## amorphous ternary oxide containing gallium and zinc in a mole ratio of 1 to 1, Ga atom (bonded to 4 O at 1.82 to 1.87 Å), non-defective cell, melt-quench realization 3
LAK on r2SCAN geometries results
remark: such values missed their lab check; a learned potential made the glass; the sign means little, as η is near 1
quadrupole coupling C_Q of ⁷¹Ga: 12.2 MHz

## am-Ga$_{2}$O$_{3}$, Ga atom (bonded to 4 O; 3.78 Å from the defect) at an O vacancy (charge +2; the missing O was bonded to 2 Ga; nearest metals Ga at 2.5 Å, Ga at 2.9 Å, Ga at 3.2 Å, Ga at 3.4 Å and Ga at 3.6 Å)
LAK on r2SCAN geometries results
remark: such values missed their lab check; a learned potential made the glass; includes a lasting rearrangement of the glass
quadrupole coupling C_Q of ⁷¹Ga: -17.4 MHz

## amorphous Ga-Zn oxide (Ga:Zn = 5:1), Ga atom (bonded to 4 O at 1.85 to 1.90 Å), defect-free, quenched sample 3
r2SCAN with semicore states results
remark: such values missed their lab check; a learned potential made the glass
quadrupole coupling C_Q of ⁷¹Ga: 20.9 MHz

## amorphous ternary oxide containing indium and gallium in a mole ratio of 1 to 2, Ga atom (bonded to 5 O; 3.73 Å from the defect) at interstitial H (charge +1; as a hydroxyl; nearest metals Ga at 2.4 Å, In at 2.6 Å, In at 2.7 Å, In at 2.9 Å and Ga at 3.1 Å)
DFT-r2SCAN results
remark: such values missed their lab check; a learned potential made the glass; the sign means little, as η is near 1
quadrupole coupling C_Q of ⁷¹Ga: -15.7 MHz
field-gradient asymmetry η: 0.92

## amorphous ternary oxide containing gallium and zinc in a mole ratio of 2 to 1, Ga atom (bonded to 4 O; 3.73 Å from the defect) at an O vacancy (charge 0; the missing O was bonded to 2 Ga and 1 Zn; nearest metals Ga at 1.6 Å, Zn at 1.8 Å, Ga at 2.3 Å, Ga at 2.5 Å and Zn at 3.4 Å)
LAK on r2SCAN geometries results
remark: such values missed their lab check; a learned potential made the glass
quadrupole coupling C_Q of ⁷¹Ga: 19.4 MHz

## amorphous ternary oxide containing indium and gallium in a mole ratio of 1 to 5, Ga atom (bonded to 4 O; 3.01 Å from the defect) at an O vacancy holding two H (charge 0; as two H on metals; the missing O was bonded to 1 In and 2 Ga; nearest metals Ga at 2.0 Å, In at 2.0 Å, Ga at 2.4 Å, Ga at 3.0 Å and Ga at 3.2 Å)
DFT-r2SCAN results
remark: such values missed their lab check; a learned potential made the glass; the sign means little, as η is near 1
quadrupole coupling C_Q of ⁷¹Ga: -15.7 MHz
field-gradient asymmetry η: 0.97

## amorphous ternary oxide containing indium and gallium in a mole ratio of 1 to 1, Ga atom (bonded to 5 O; 3.65 Å from the defect) at interstitial H (charge -1; as H on metal; nearest metals In at 1.8 Å, In at 2.1 Å, Ga at 2.7 Å, In at 3.2 Å and Ga at 3.4 Å)
LAK on r2SCAN geometries results
remark: such values missed their lab check; a learned potential made the glass; usually not the lowest form at this charge; includes a lasting rearrangement of the glass
quadrupole coupling C_Q of ⁷¹Ga: -11.1 MHz

## amorphous In-Ga-Zn oxide (In:Ga:Zn = 3:2:1), Ga atom (with a share of the trapped electrons; neighbours O at 1.90, 1.94, 1.96 and 2.14 Å; nearest metal In at 2.60 Å; 2.17 Å from the defect) at an O vacancy with one H 2.3 Å away (charge -1; as H on metal; the missing O was bonded to 2 In and 2 Ga; the metals nearest to the vacant site are In at 1.8 Å, Ga at 2.2 Å, In at 2.4 Å, Ga at 2.4 Å and In at 2.8 Å)
DFT-r2SCAN results
remark: such values missed their lab check; a learned potential made the glass; metals trap two of the electrons, and in HSE06 such forms are almost never as stable as charge +1; the sign means little, as η is near 1
quadrupole coupling C_Q of ⁷¹Ga: -15.9 MHz
field-gradient asymmetry η: 0.94

## amorphous ternary oxide containing indium and gallium in a mole ratio of 2 to 1, Ga atom (neighbours O at 1.87, 1.88, 1.89 and 1.89 Å; nearest metal In at 2.90 Å; 2.15 Å from the defect) at an O vacancy (charge +2; the missing O was bonded to 1 In and 2 Ga; nearest metals Ga at 2.1 Å, Ga at 2.2 Å, In at 2.3 Å, Ga at 3.2 Å and In at 3.5 Å)
DFT-r2SCAN results
remark: such values missed their lab check; a learned potential made the glass
quadrupole coupling C_Q of ⁷¹Ga: 29.2 MHz
field-gradient asymmetry η: 0.42

## amorphous mixed oxide of indium, gallium and zinc in the atomic proportions 1:4:1, Ga atom (bonded to 5 O at 1.83 to 2.06 Å), non-defective cell, melt-quench realization 7
LAK on r2SCAN geometries results
remark: such values missed their lab check; a learned potential made the glass; the sign means little, as η is near 1
quadrupole coupling C_Q of ⁷¹Ga: 10.4 MHz

## amorphous mixed oxide of indium, gallium and zinc in the atomic proportions 3:1:1, Ga atom (bonded to 4 O at 1.87 to 1.89 Å), non-defective cell, melt-quench realization 6
LAK on r2SCAN geometries results
remark: such values missed their lab check; a learned potential made the glass
quadrupole coupling C_Q of ⁷¹Ga: -12.3 MHz

## amorphous mixed oxide of indium, gallium and zinc in the atomic proportions 1:2:1, Ga atom (bonded to 4 O; 2.29 Å from the defect) at interstitial H (charge +1; as a hydroxyl; nearest metals Ga at 2.3 Å, In at 2.6 Å, Ga at 2.8 Å, Ga at 2.8 Å and Ga at 2.9 Å)
HSE06 on r2SCAN geometries results
remark: such values missed their lab check; a learned potential made the glass
quadrupole coupling C_Q of ⁷¹Ga: -21.0 MHz

## melt-quenched amorphous InGaZnO$_{4}$ (quench rate 3 K/ps), Ga atom (bonded to 4 O; 3.53 Å from the defect) at an O vacancy holding one H (charge -1; as H on metal; the missing O was bonded to 2 In and 2 Zn; nearest metals In at 1.7 Å, Zn at 1.9 Å, In at 2.1 Å, Zn at 2.4 Å and Ga at 3.4 Å)
LAK on r2SCAN geometries results
remark: such values missed their lab check; a learned potential made the glass; it may ionize in a larger cell; metals trap two of the electrons, and in HSE06 such forms are almost never as stable as charge +1; the sign means little, as η is near 1
quadrupole coupling C_Q of ⁷¹Ga: -30.5 MHz

## amorphous mixed oxide of indium, gallium and zinc in the atomic proportions 2:3:1, Ga atom (bonded to 4 O; 3.81 Å from the defect) at an O vacancy holding one H (charge +1; as H on metal; the missing O was bonded to 2 Ga and 1 Zn; nearest metals Ga at 1.7 Å, Zn at 2.2 Å, Ga at 2.2 Å, Zn at 2.8 Å and Ga at 3.2 Å)
HSE06 on r2SCAN geometries results
remark: such values missed their lab check; a learned potential made the glass; includes a lasting rearrangement of the glass
quadrupole coupling C_Q of ⁷¹Ga: 21.6 MHz

## amorphous Ga-Zn oxide (Ga:Zn = 1:2), Ga atom (bonded to 4 O at 1.86 to 1.92 Å), defect-free, quenched sample 5
LAK on r2SCAN geometries results
remark: such values missed their lab check; a learned potential made the glass
quadrupole coupling C_Q of ⁷¹Ga: 22.8 MHz